According to DFT (PBEsol), CoNbO<sub>4</sub> (C2/m) has a shortest distance between two atoms of 1.788 Å.
According to DFT-LDA, Ga<sub>2</sub>Te<sub>3</sub> (Cc) has a shortest distance between two atoms of 2.538 Å.
According to DFT (PBEsol), IrTe2 (C2/m) has a shortest distance between two atoms of 2.596 Å.
According to DFT (PBE), ordered Ga<sub>0.75</sub>Al<sub>0.25</sub>As (Cm) has a shortest distance between two atoms of 2.481 Å.